Simulation summary

We ran PBEsol on HSE06 geometries on the Al_Ga–N_O center in InGaZnO4 in P2/m (Ga and Zn ordered in rows, charge +2, spin 1/2, on the O site with 2 Ga and 2 Zn at a mean 1.99 Å, about Cs symmetry, nucleus: In with 6 O at 2.13 to 2.23 Å, 3.02 Å from the atom with the most spin) (remark: the isotropic part lacks core polarization) and found that its Fermi contact hyperfine parameter a of ¹¹⁵In is -29.0 MHz and its anisotropic ¹¹⁵In hyperfine interaction constant b (A∥ = a + 2b) is -0.58 MHz.

When V_In in bixbyite In2O3 in Ia-3 (charge 0, spin 1/2, on the In site with 6 O at a mean 2.19 Å, about C2 symmetry, nucleus: In with 5 O at 2.05 to 2.21 Å, 3.16 Å from the atom with the most spin, mean of 2 alike) is calculated with r2SCAN on HSE06 geometries (remark: the isotropic part lacks core polarization), the Fermi contact hyperfine parameter a of ¹¹⁵In is -8.71 MHz and the anisotropic ¹¹⁵In hyperfine interaction constant b (A∥ = a + 2b) is 0.32 MHz.